Crystal	Symmetry	Method	Smallest first-neighbour distance of antimony [angstrom]	Maximum first-shell bond length around antimony [angstrom]
monoclinic Ge2Sb2SeTe4	Cm	DFT (PBEsol)	2.906	3.133